Simulation summary

r2SCAN run on VSi2 (space group P6_222), freestanding (10-11) thin film (t = 0.41 nm), [1-210] transport at 300 K, 9-atomic-layer slab with two Si-terminated surfaces, each cleaved 0.60 Å above the underlying Si layer, from projections onto atom-centered spheres (remark: magnetic here, unlike the bulk, perhaps spuriously) finished: relative contribution of atomic layer 7 from the top (silicon) to the ballistic conductance = 2.4 %, relative contribution of atomic layer 8 from the top (silicon) to the ballistic conductance = 3.2 %, relative contribution of atomic layer 9 from the top (silicon) to the ballistic conductance = 2.1 %
r2SCAN run on Al2Sc (space group Fd-3m), freestanding (100) thin film (t = 0.69 nm), 7 atomic layers, Al-terminated on both faces, 300 K, current along the less conductive in-plane <110> axis, projected onto atomic spheres (remark: the relaxation wasn't fully converged; magnetic here, unlike the bulk, perhaps spuriously; functionals differ widely on its moments) finished: relative contribution of atomic layer 7 from the top (aluminum) to the ballistic conductance = 6.9 %
r2SCAN run on WSi2 (space group I4/mmm), freestanding (110) thin film (t = 2.95 nm), 13 atomic layers thick, [1-1-1] transport at 300 K, states projected onto atom-centered spheres finished: G_layer/G_total (ballistic, layer 7 from the top, W/Si) = 3.0 %
r2SCAN run on TiAl (space group P4/mmm), freestanding NW (wire axis ∥ [001], D = 1.27 nm), indices of the four-atom cell, 32 atoms per repeat (Al16Ti16), 300 K, axial current, projected onto atomic spheres (remark: magnetic here, unlike the bulk, perhaps spuriously) finished: G_undercoordinated/G_total (ballistic) = 60.0 %
r2SCAN run on Al3Zr (space group I4/mmm), freestanding (101) thin film (t = 2 nm), D0_23 structure, 41-layer slab, both surfaces Al-terminated, cut plane 0.49 Å above the next Al layer, T = 300 K, current along [010], projected onto atomic spheres finished: relative contribution of atomic layer 1 from the top (aluminum) to the ballistic conductance = 2.3 %, relative contribution of atomic layer 2 from the top (aluminum) to the ballistic conductance = 1.9 %, relative contribution of atomic layer 3 from the top (aluminum) to the ballistic conductance = 1.2 %, relative contribution of atomic layer 4 from the top (zirconium) to the ballistic conductance = 9.3 %, relative contribution of atomic layer 5 from the top (aluminum) to the ballistic conductance = 0.9 %, relative contribution of atomic layer 6 from the top (zirconium) to the ballistic conductance = 8.0 %
r2SCAN run on Ir (space group Fm-3m), freestanding (110) thin film (t = 3.95 nm), 29 atomic layers thick, [1-10] transport at 300 K, states projected onto atom-centered spheres (remark: a lower magnetic state may have been missed) finished: ballistic conductance projected onto layer 1 from the top, normalized to the total = 5.0 %, ballistic conductance projected onto layer 2 from the top, normalized to the total = 4.0 %, ballistic conductance projected onto layer 3 from the top, normalized to the total = 2.9 %, ballistic conductance projected onto layer 4 from the top, normalized to the total = 3.2 %, ballistic conductance projected onto layer 5 from the top, normalized to the total = 3.1 %, ballistic conductance projected onto layer 6 from the top, normalized to the total = 3.0 %